{"compound": "BeMg2Si3N6", "space_group": "Pna2_1", "method": "r2SCAN", "incompressibility [GPa]": 197}
{"compound": "WMo2Ni3Si3", "space_group": "Pnma", "method": "r2SCAN", "calculated density [g/cm^3]": 9.35, "decomposition energy ΔEd (compound minus competing phases) [meV/atom]": 39, "E_coh [eV/atom]": 5.69, "Fermi-level density of states [per eV per atom]": 0.46}
{"compound": "Al4ZnFeMn9B10", "space_group": "Amm2", "method": "PBEsol", "calculated density [g/cm^3]": 6.23, "decomposition energy ΔEd (compound minus competing phases) [meV/atom]": 17, "Fermi-level density of states [per eV per atom]": 0.39}
{"compound": "WZn2O5", "space_group": "C222_1", "method": "r2SCAN", "formation energy [eV/atom]": -1.9}